{"compound": "triclinic KHg2MnCl8", "space_group": "P-1", "method": "r2SCAN+U+rVV10", "absolute value of the spin moment μS at the Mn site (SOC included) [μB]": 3.74}
{"compound": "hexagonal FeRh6Pt", "space_group": "P-6m2", "method": "r2SCAN", "unscreened plasma frequency [eV]": 4.19, "√⟨v_F²⟩ [×10⁵ m/s]": 2.92, "figure of merit ρ0λ [×10⁻¹⁶ Ω m²]": 9.03, "plasma frequency along the direction where it is lowest [eV]": 3.85, "ωp,max [eV]": 4.81, "resistivity–mean free path product along the best axis [×10⁻¹⁶ Ω m²]": 6.23}
{"compound": "monoclinic Mg2AuZn6", "space_group": "C2/m", "method": "r2SCAN", "theoretical Eg [eV]": 0.00}
{"compound": "hexagonal Ti3Co2Sn3", "space_group": "P-62m", "system": "119Sn Mössbauer spectroscopy", "method": "r2SCAN", "Sn isomer shift δ (vs. CaSnO3 or SnO2) [mm/s]": 1.70, "Sn Mössbauer ΔEQ [mm/s]": 1.04, "EFG Vzz (Sn) [×10²¹ V/m²]": -11.9, "electric field gradient asymmetry η at the tin nucleus": 0.56}
{"compound": "tetragonal ScMnRhSi2", "space_group": "I-4m2", "method": "r2SCAN", "net magnetic moment μ [μB/atom]": 0.00}
{"compound": "monoclinic Co2Ni4Pt3", "space_group": "C2/m", "method": "r2SCAN", "Co 3d orbital occupancy per atom": 7.7, "centre of gravity of the occupied Co 3d states with respect to the Fermi energy [eV]": -2.90, "Ni 3d orbital occupancy per atom": 8.8, "centre of gravity of the occupied Ni 3d states with respect to the Fermi energy [eV]": -2.14, "Pt 5d orbital occupancy per atom": 9.0, "centre of gravity of the occupied Pt 5d states with respect to the Fermi energy [eV]": -3.97}
{"compound": "trigonal Eu2O2S", "space_group": "P-3m1", "method": "r2SCAN", "net magnetic moment μ [μB/atom]": 2.40}
{"compound": "trigonal Rh3Zn2Sn", "space_group": "P-3m1", "method": "r2SCAN", "stiffness matrix element C11 [GPa]": 312, "stiffness matrix element C12 [GPa]": 138, "stiffness matrix element C13 [GPa]": 126, "stiffness matrix element C33 [GPa]": 320, "stiffness matrix element C44 [GPa]": 73.4, "stiffness matrix element C14 [GPa]": 17.0}
{"compound": "Li3Fe(CO3)(PO4)", "space_group": "P21/m", "method": "r2SCAN+U", "mean Fe spin moment together with the spin it induces in its surroundings [μB]": 4}
{"compound": "tetragonal LiHg2GaS4", "space_group": "I-42m", "method": "r2SCAN shifted to the HSE06 gap", "refractive index n (λ → ∞)": 2.45, "high-frequency relative permittivity": 6.00, "refractive index at a wavelength of 589 nm": 2.75, "birefringence Δn at long wavelengths": 0.019, "Δn(589 nm)": 0.040, "absorption threshold for vertical transitions at α = 1 μm⁻¹ [eV]": 2.01}
{"compound": "rhombohedral NaPbSI", "space_group": "R3m", "method": "r2SCAN shifted to the HSE06 gap+SOC", "ordinary refractive index at 589 nm": 2.87, "refractive index at 589 nm for light polarized along c": 2.73}
{"compound": "tetragonal Sr2ZnPtO6", "space_group": "I4/m", "method": "r2SCAN", "ρ × λ (worst axis) [×10⁻¹⁶ Ω m²]": 38.4, "current spin polarisation P [%]": -100}
{"compound": "NiPd7Cu4", "space_group": "P-1", "method": "r2SCAN", "μ0M [T]": 0.14, "DOS spin polarization at EF [%]": -43}
{"compound": "La2MoN4", "space_group": "P21/c", "method": "r2SCAN", "electron effective mass along [010] [m0]": 0.74, "electron effective mass along [001] [m0]": 2.0, "effective electron mass along a* [m0]": 6.0}
{"compound": "NbV2Mo3", "space_group": "P4/mmm", "method": "r2SCAN", "bulk modulus [GPa]": 232}
{"compound": "orthorhombic Y2Zn2Sn", "space_group": "Cmmm", "method": "r2SCAN", "density of states at the Fermi level [per eV per atom]": 0.67}